CaCl₆Ni (space group R-3) by PET-OMAD-S (machine-learned potential) → B0 30 GPa
ferroelectric lithium metatantalate (space group R3c) by PBEsol → ρ 7.442 g/cc, nearest-neighbor distance averaged over all atoms 1.945 angstrom, cell parameter a 5.144 angstrom, avg. NN distance at the Ta site (6 neighbors) 1.990 angstrom [measured: density 7.45 g/cm³ (trigonal, single crystal, 298 K), a = 5.143 Å (298 K)]
Ag2HgGeSe4 (space group Pmn21), +2% biaxial strain in the (001) plane by LAK → calculated electronic band gap 0.2 eV
Au₄CoZr₅ (space group P4/mmm) by SevenNet-l3i5 (machine-learned potential) → c11 135.3 GPa, c12 106.4 GPa, c13 133.2 GPa, c33 173.2 GPa, c44 -20.76 GPa
S₃Sb₄Se₂Te (space group P3m1), +1.5% uniaxial strain along [1-100] by rev-vdW-DF2 → atomic volume 27 Å³/atom
As₄BeCdPb₂ (space group I-4) by r2SCAN → atomic volume 27 Å³/atom
Ni₅Ti (space group Cmmm) by SevenNet-l3i5 (machine-learned potential) (remark: without LO-TO splitting) → maximum zone-center phonon frequency (no LO-TO splitting) 272 cm-1
selenium disulphide (space group Pa-3) by PBEsol+D3(BJ) → enthalpy of formation 0.3 eV per atom